Relaxed structures from a DFT study of the reaction C(CH3)3* → H* + CH2C(CH3)2(g) (β-hydride elimination; the group's β H atom goes to a surface P atom that is bonded to its site) at the two atoms of one dimer (In-C(CH3)3 and bare P) on otherwise clean InP(001)-2×4 with mixed dimers

They can include metastable forms and reference structures, such as a clean host or a free molecule. Learned potentials proposed many of the starting structures, and made any amorphous part.

A slab (C4H33In50P50, net moment 1 μB), relaxed in r2SCAN+rVV10 with the first 56 atoms held:
137
Lattice="16.6476 0 0 0 16.6476 0 0 0 27.5" pbc="T T F"
H 0.994 0 6
H 3.168 0 6
H 7.33 0 6
H 9.317 0 6
H 11.492 0 6
H 15.654 0 6
H 3.168 4.162 6
H 5.155 4.162 6
H 7.33 4.162 6
H 11.492 4.162 6
H 13.479 4.162 6
H 15.654 4.162 6
H 0.994 8.324 6
H 3.168 8.324 6
H 7.33 8.324 6
H 9.317 8.324 6
H 11.492 8.324 6
H 15.654 8.324 6
H 3.168 12.486 6
H 5.155 12.486 6
H 7.33 12.486 6
H 11.492 12.486 6
H 13.479 12.486 6
H 15.654 12.486 6
P 2.081 0 6.929
P 6.243 0 6.929
P 10.405 0 6.929
P 14.567 0 6.929
P 2.081 4.162 6.929
P 6.243 4.162 6.929
P 10.405 4.162 6.929
P 14.567 4.162 6.929
P 2.081 8.324 6.929
P 6.243 8.324 6.929
P 10.405 8.324 6.929
P 14.567 8.324 6.929
P 2.081 12.486 6.929
P 6.243 12.486 6.929
P 10.405 12.486 6.929
P 14.567 12.486 6.929
In 2.081 2.081 8.4
In 6.243 2.081 8.4
In 10.405 2.081 8.4
In 14.567 2.081 8.4
In 2.081 6.243 8.4
In 6.243 6.243 8.4
In 10.405 6.243 8.4
In 14.567 6.243 8.4
In 2.081 10.405 8.4
In 6.243 10.405 8.4
In 10.405 10.405 8.4
In 14.567 10.405 8.4
In 2.081 14.567 8.4
In 6.243 14.567 8.4
In 10.405 14.567 8.4
In 14.567 14.567 8.4
P 4.172 2.061 9.846
P 12.513 2.075 9.849
P 8.341 6.2 9.83
P 12.516 10.393 9.843
P 8.341 14.52 9.833
P 0.02 2.119 9.93
P 8.343 2.133 9.86
P 0.022 6.208 9.949
P 4.174 6.249 9.864
P 12.515 6.262 9.856
P 0.022 10.433 9.929
P 4.174 10.388 9.851
P 8.343 10.479 9.864
P 0.025 14.53 9.946
P 4.173 14.566 9.86
P 12.516 14.584 9.86
In 8.411 8.323 11.228
In 8.378 16.634 11.244
In 4.222 -0.001 11.305
In 12.637 0.016 11.308
In 4.188 4.141 11.318
In 12.503 4.163 11.32
In 4.213 8.326 11.314
In 12.658 8.338 11.306
In 4.214 12.467 11.335
In 12.51 12.475 11.315
In 0.045 0.011 11.418
In 8.429 4.187 11.369
In 0.027 8.33 11.435
In 8.415 12.528 11.402
In 0.054 4.153 11.513
In 0.09 12.469 11.503
P 10.508 8.27 12.643
P 6.345 8.312 12.694
P 6.315 16.572 12.713
P 10.488 16.588 12.661
P 6.324 4.163 12.792
P 6.315 12.531 12.842
P 2.18 0.052 12.931
P 10.448 4.224 12.877
P 2.172 8.39 12.941
P 14.561 12.421 12.941
P 10.465 12.532 12.874
P 14.624 0.06 12.99
P 2.19 4.09 13.003
P 14.527 4.135 12.965
P 14.608 8.354 13.012
P 2.21 12.42 13.008
In 3.188 6.26 13.926
In 3.221 14.585 13.943
In 13.572 14.569 13.934
In 13.434 6.261 13.998
In 3.442 2.04 14.125
In 13.339 2.078 14.118
In 3.462 10.374 14.146
In 13.333 10.382 14.126
In 6.467 2.007 14.186
In 10.317 2.008 14.166
In 10.296 10.317 14.161
In 6.511 10.368 14.213
In 6.046 6.276 14.256
In 10.53 6.345 14.426
In 10.756 14.624 14.428
In 6.038 14.59 14.455
In 8.397 15.764 15.477
P 8.396 1.658 15.832
In 8.333 7.429 15.898
P 8.419 10.024 15.854
H 6.443 4.979 17.207
H 5.464 7.299 17.548
H 8.143 4.659 17.558
C 7.27 5.237 17.874
C 7.534 6.73 17.896
C 6.284 7.519 18.237
H 6.462 8.598 18.222
H 9.594 6.532 18.593
C 8.677 7.074 18.839
H 8.899 8.144 18.847
H 6.997 4.89 18.883
H 5.941 7.256 19.25
H 8.405 6.791 19.868

A slab (H25In50P50, net moment 1 μB), relaxed in r2SCAN+rVV10 with the first 56 atoms held:
125
Lattice="16.6476 0 0 0 16.6476 0 0 0 27.5" pbc="T T F"
H 0.994 0 6
H 3.168 0 6
H 7.33 0 6
H 9.317 0 6
H 11.492 0 6
H 15.654 0 6
H 3.168 4.162 6
H 5.155 4.162 6
H 7.33 4.162 6
H 11.492 4.162 6
H 13.479 4.162 6
H 15.654 4.162 6
H 0.994 8.324 6
H 3.168 8.324 6
H 7.33 8.324 6
H 9.317 8.324 6
H 11.492 8.324 6
H 15.654 8.324 6
H 3.168 12.486 6
H 5.155 12.486 6
H 7.33 12.486 6
H 11.492 12.486 6
H 13.479 12.486 6
H 15.654 12.486 6
P 2.081 0 6.929
P 6.243 0 6.929
P 10.405 0 6.929
P 14.567 0 6.929
P 2.081 4.162 6.929
P 6.243 4.162 6.929
P 10.405 4.162 6.929
P 14.567 4.162 6.929
P 2.081 8.324 6.929
P 6.243 8.324 6.929
P 10.405 8.324 6.929
P 14.567 8.324 6.929
P 2.081 12.486 6.929
P 6.243 12.486 6.929
P 10.405 12.486 6.929
P 14.567 12.486 6.929
In 2.081 2.081 8.4
In 6.243 2.081 8.4
In 10.405 2.081 8.4
In 14.567 2.081 8.4
In 2.081 6.243 8.4
In 6.243 6.243 8.4
In 10.405 6.243 8.4
In 14.567 6.243 8.4
In 2.081 10.405 8.4
In 6.243 10.405 8.4
In 10.405 10.405 8.4
In 14.567 10.405 8.4
In 2.081 14.567 8.4
In 6.243 14.567 8.4
In 10.405 14.567 8.4
In 14.567 14.567 8.4
P 4.172 2.063 9.844
P 12.515 2.064 9.843
P 8.341 6.207 9.834
P 12.512 10.389 9.848
P 8.342 14.507 9.838
P 0.026 2.11 9.921
P 8.343 2.144 9.869
P 0.025 6.202 9.94
P 4.173 6.244 9.861
P 12.514 6.277 9.87
P 0.024 10.442 9.925
P 4.173 10.392 9.853
P 8.343 10.471 9.868
P 0.026 14.536 9.939
P 4.171 14.58 9.853
P 12.516 14.565 9.861
In 8.397 8.328 11.244
In 8.38 16.63 11.233
In 4.222 0.006 11.306
In 12.642 0.001 11.297
In 4.211 4.137 11.322
In 12.51 4.155 11.299
In 4.24 8.322 11.302
In 12.62 8.359 11.348
In 4.217 12.485 11.316
In 12.514 12.457 11.341
In 0.051 0.009 11.416
In 8.416 4.204 11.387
In 0.007 8.328 11.405
In 8.436 12.507 11.416
In 0.093 4.142 11.488
In 0.054 12.483 11.496
P 6.335 8.246 12.719
P 10.468 8.289 12.703
P 6.318 16.571 12.711
P 10.492 16.587 12.653
P 6.312 4.194 12.822
P 6.313 12.554 12.825
P 2.182 0.053 12.933
P 14.569 4.08 12.924
P 10.465 4.205 12.863
P 2.162 8.354 12.904
P 14.559 12.408 12.939
P 10.473 12.522 12.891
P 14.63 0.062 12.98
P 2.204 4.088 12.998
P 14.621 8.414 12.984
P 2.192 12.464 12.981
In 3.19 6.25 13.931
In 13.659 6.254 13.89
In 13.611 14.56 13.92
In 3.238 14.602 13.963
In 3.451 2.037 14.132
In 13.341 2.059 14.123
In 3.316 10.381 14.052
In 6.245 10.364 14.139
In 6.487 2.014 14.166
In 10.312 2.003 14.155
In 10.73 10.344 14.253
In 5.994 6.248 14.418
In 10.867 6.295 14.384
In 10.797 14.624 14.406
In 6.063 14.599 14.463
In 13.734 10.415 14.573
In 8.432 7.176 15.457
P 8.411 9.813 15.464
In 8.443 15.765 15.466
P 8.403 1.659 15.825
H 8.348 10.275 16.802
